First-principles data

HfZrVS6 (P312, trigonal) by rMGGAC -> net spin moment 0.11 μB/atom
GdNi4Ga2Al (R-3m, rhombohedral) by PBEsol -> net spin moment 0.89 μB/atom
TiVO4 (Pmc21), -0.75% biaxial strain in the (001) plane by BLYP -> net spin moment 0.17 μB/atom
V2CoNiSi2 (P-4m2, tetragonal), +1% biaxial strain in (001), no Poisson relaxation by optB88-vdW (remark: doubtful) -> net spin moment 0.12 μB/atom
RuCo2GeSi2 (Amm2, orthorhombic), uniaxial ε_[001] = +2%, ε_⊥ = 0 by HSE06 -> net spin moment 0.33 μB/atom
MnCdS2 (P-4m2, tetragonal), lattice fixed to that of MnCoS2 by LDA (VWN) -> net spin moment 0.94 μB/atom
Sr2CoIn2O6 (C2/m, monoclinic) by OFR2 -> net spin moment 0.27 μB/atom
Fe6Co2MnNi (P4mm, tetragonal) by PBEsol+SOC -> net spin moment 1.99 μB/atom
NiCoAl4 (P3m1, trigonal) by PBEsol -> net spin moment 0.09 μB/atom
Cd3MnS3Se (P4/mmm) by r2SCAN (remark: not the ground state) -> net spin moment 0.62 μB/atom
YNi3 (R-3m) by PBEsol -> net spin moment 0.02 μB/atom [measured: saturation moment per atom 0.03 μB (magnetic measurement)]
AgMn2SbTe4 (I-42m, tetragonal) by HSE06 (remark: not the ground state) -> net spin moment 1.25 μB/atom
Sr2LuRuO6 (P4/mmm, tetragonal) by LAK (remark: not the ground state) -> net spin moment 0.27 μB/atom
Fe3Au8 (C2/m) by r2SCAN -> net spin moment 0.92 μB/atom
Li2PbMnCl6 (P-1, triclinic), UUD spin structure by PBEsol+U -> net spin moment 0.17 μB/atom
Co2NiIn3 (P4/mmm, tetragonal) by r2SCAN -> net spin moment 0.31 μB/atom
Co2Pt3Ni2 (I4mm, tetragonal), +2.4% uniaxial deformation along [110] by SOGGA -> net spin moment 0.85 μB/atom
UCuSb2 (P4/nmm) by PBEsol -> net spin moment 0.58 μB/atom
MoMnAs (P4/nmm, tetragonal), +3% uniaxial deformation along [100] by PBEsol -> net spin moment 0.00 μB/atom
FePdTi2 (P4/mmm, tetragonal) by vdW-DF-cx -> net spin moment 0.08 μB/atom
NpAs (Fm-3m) by HISS -> net spin moment 1.83 μB/atom
Ca3Fe2O5Br2 (I4/mmm, tetragonal), (001) biaxial strain, ε = -3% by HSE06+D3(BJ) -> net spin moment 0.83 μB/atom
Zr2Fe3Co (P63/mmc, hexagonal) by N12 -> net spin moment 0.70 μB/atom
RbCeS2 (R-3m, rhombohedral), under +4.5% shear between [11-20] and [0001] by r2SCAN -> net spin moment 0.25 μB/atom